{"compound": "O2/GaN(10-10)-(NH2,H) with one NH2 on every top Ga and one H on every top N", "system": "undissociated, 1.01 molecules/nm²", "method": "r²SCAN+rVV10", "deformation energy of the surface [eV]": 0.00, "deformation energy of the adsorbate [eV]": 0.00, "interaction energy of the deformed adsorbate and surface [eV]": -0.15, "nonlocal dispersion term of the adsorption energy [eV]": -0.10, "zero-point energy change on adsorption [eV]": 0.01, "highest harmonic wavenumber of the adsorbate [cm-1]": 1599}
{"compound": "CF2 adsorbed on α-quartz SiO2(10-10) with 7.6 vicinal silanols per nm²", "system": "coverage 0.76 per nm², intact", "method": "r²SCAN+rVV10", "remark": "at best metastable, as a reacted form is lower in r2SCAN+rVV10", "deformation energy of the surface [eV]": 0.18, "deformation energy of the adsorbate [eV]": 0.01, "interaction energy of the deformed adsorbate and surface [eV]": -0.67, "nonlocal dispersion term of the adsorption energy [eV]": -0.13, "zero-point energy change on adsorption [eV]": 0.06, "highest harmonic wavenumber of the adsorbate [cm-1]": 1269}
{"compound": "MeOH adsorbed on bare tetragonal SrTiO3(001), TiO2-ended", "system": "undissociated, 0.83 molecules/nm²", "method": "r²SCAN+rVV10", "remark": "the real surface's reconstruction is left out", "deformation energy of the surface [eV]": 0.12, "deformation energy of the adsorbate [eV]": 0.02, "interaction energy of the deformed adsorbate and surface [eV]": -1.27, "nonlocal dispersion term of the adsorption energy [eV]": -0.18, "zero-point energy change on adsorption [eV]": 0.07, "highest harmonic wavenumber of the adsorbate [cm-1]": 3707}
{"compound": "Si2Cl6* on rutile TiO2(110) chlorinated with 2.6 on-top and 2.6 bridging Cl per nm²", "system": "undissociated, 0.87 molecules/nm²", "method": "r²SCAN+rVV10", "deformation energy of the surface [eV]": 0.01, "deformation energy of the adsorbate [eV]": 0.02, "interaction energy of the deformed adsorbate and surface [eV]": -0.69, "nonlocal dispersion term of the adsorption energy [eV]": -0.50}
{"compound": "MgCp2 adsorbed on Si(111), with one Cl on each top Si atom", "system": "undissociated, 0.87 molecules/nm²", "method": "r²SCAN+rVV10", "deformation energy of the surface [eV]": 0.00, "deformation energy of the adsorbate [eV]": 0.00, "interaction energy of the deformed adsorbate and surface [eV]": -0.41, "nonlocal dispersion term of the adsorption energy [eV]": -0.31}
{"compound": "ZnEt2 adsorbed on bare Nb(110)", "system": "undissociated, 0.81 molecules/nm²", "method": "r²SCAN+rVV10", "remark": "at best metastable, as a reacted form is lower in r2SCAN+rVV10", "deformation energy of the surface [eV]": 0.28, "deformation energy of the adsorbate [eV]": 1.33, "interaction energy of the deformed adsorbate and surface [eV]": -3.44, "nonlocal dispersion term of the adsorption energy [eV]": -0.51}